Computed values

U4Ru7As6 (Im-3m) by r2SCAN -> total DOS at the Fermi energy calculated with SOC 0.59 per eV per atom
Ca2NiIrN2 (P42/mnm) by r2SCAN -> total DOS at the Fermi energy calculated with SOC 0.40 per eV per atom, binding energy per atom relative to free atoms (SOC included) 4.89 eV per atom
ReIr3 (P6_3/mmc) by r2SCAN -> total DOS at the Fermi energy calculated with SOC 0.88 per eV per atom
Co2Ta4Se13 (C2/m) by r2SCAN+rVV10 -> total DOS at the Fermi energy calculated with SOC 0.08 per eV per atom